Computed values

With r2SCAN meta-GGA, we obtain for Ga₂In₂N₃As (P3m1) an electronic DOS in a window of about ±0.2 eV centered on the Fermi energy of 0.070 states/eV per atom.
With HSE12s, we obtain for Al₅WTi₂ (Pmmm) a volume of 15.4 Å³/atom.
Calculations on NiRh₃Ca₂ (R3̄m) with HSE06 hybrid DFT yield an electronic DOS in a window of about ±0.2 eV centered on the Fermi energy of 0.569 states/eV per atom.
With PET-OMat-S (machine-learned potential), we obtain for Ag₂SiSe₃ (Cmc2₁) a formation energy per atom of -0.26 eV/atom.
With HSE06 hybrid DFT, we obtain for CdNaCsO₂ (C2/m) a calculated band gap of 2.50 eV.
Calculations on TiW3CN3 (Amm2) with DFT (PBEsol) yield a volume of 9.9 Å³/atom.
With HSE06 hybrid DFT, we obtain for MgAsSe₂Br (C2/m) a calculated band gap of 1.85 eV.
Calculations on Mo₂WSTe₃Se₂ (Cm) with rVV10 yield a calculated band gap of 0.80 eV.